compound & space group & case & theory & remark & activation energy for migration in the (001) plane neglecting zero-point energy [eV] & activation energy for migration in the (001) plane including r2SCAN zero-point energy [eV] \\
\hline
tetragonal tungsten disilicide & I4/mmm & interstitial H (H$_\text{i}$) diffusion & PBEsol on rescaled r2SCAN geometries & not checked against measurements & 0.38 & 0.38 \\
trigonal tantalum hemicarbide & P$\bar{3}$m1 & interstitial B (B$_\text{i}$) diffusion & r2SCAN+rVV10 on rescaled r2SCAN geometries & not checked against measurements; a lower path may have been missed & 3.77 & 3.73 \\